Computed values

compound & space group & case & theory & remark & result \\
\hline
CuNiSr$_{2}$ & P6$_{3}$/mmc, no. 194 & - & PET-OMat-S (machine-learned potential) & - & volume 29.5 Å³/atom \\
wurtzite OZn & P6$_{3}$mc, no. 186 & Co incorporated on the Zn sublattice, 1/24 substitution & r2SCAN & - & ΔE$_{sub}$ 1.15 eV \\
Al$_{3}$Fe$_{5}$ & Cmmm, no. 65 & - & PET-OMat-S (machine-learned potential) & - & formation enthalpy -0.25 eV/atom \\
Pd$_{2}$RuSc$_{3}$ & P4/mmm, no. 123 & - & PET-OMAD-S (machine-learned potential) & - & volume 16.8 Å³/atom \\
AlLa$_{14}$Sn & P4/mmm, no. 123 & - & r2SCAN & - & electronic DOS in a window of about ±0.4 eV centered on the Fermi energy 1.283 states/eV per atom \\
GeSiSn$_{3}$ & Imma, no. 74 & - & PBEsol & - & electronic DOS in a window of about ±0.4 eV centered on the Fermi energy 0.134 states/eV per atom; G$_{H}$ 27.01 GPa; VRH Young's modulus 69.08 GPa; largest normal-mode wavenumber at the simulation cell's Brillouin-zone center 326.1 cm⁻¹; formation energy referenced to the Imma phases of Sn$_{3}$Si$_{2}$ and Sn$_{3}$Ge$_{2}$ 4.262 meV atom⁻¹; Voigt-Reuss-Hill Poisson ratio ν$_{VRH}$ 0.279 \\
Ba2RhPdGa & P4/nmm & neutral Pd-on-Ga antisite, 30-atom cell, from the pure elements & HSE06 & doubtful: it includes the strain energy of another functional's geometry & defect formation energy 1.49 eV \\
Fe$_{3}$Mn & P4/mmm, no. 123 & - & MACE-MPA-0 (machine-learned potential) & - & formation enthalpy 0.06 eV/atom \\
HgMgSeTe$_{3}$Zn$_{2}$ & Cm, no. 8 & - & PET-OMat-S+D3(BJ) (machine-learned potential) & - & G$_{H}$ 17.25 GPa; VRH Young's modulus 45.90 GPa; largest normal-mode wavenumber at the simulation cell's Brillouin-zone center 296.9 cm⁻¹; formation energy referenced to the I$\bar{4}$2m phases of MgHgZn$_{2}$Se$_{4}$ and MgHgZn$_{2}$Te$_{4}$ 6.108 meV atom⁻¹; Voigt-Reuss-Hill Poisson ratio ν$_{VRH}$ 0.330; longitudinal wave velocity of the polycrystalline aggregate 3.434 km/s \\
AsBa$_{4}$Se$_{2}$ & Cmcm, no. 63 & - & HSE06 & doubtful: it includes the strain energy of another functional's geometry & formation enthalpy -1.67 eV/atom \\
NaCd2InS4 & I-42m & (100) surface, 9.0 Å film & HSE06 & - & theoretical minimum direct band gap 2.433 eV \\
rubidium lanthanum thallium iodide RbLaTl₂I₆ & R3, no. 146 & - & ωB97X & - & theoretical widest gap in the density of states around E$_{F}$ 8.141 eV; theoretical HOMO-LUMO gap 8.141 eV \\